Calculated properties

Compound, Space group, Case, Method, Energy of substitution [eV]
La2W2O9, P-1, "P substituting for O (site 7 of 9), 1 in 18", r2SCAN+D3(BJ)-ATM, 6.5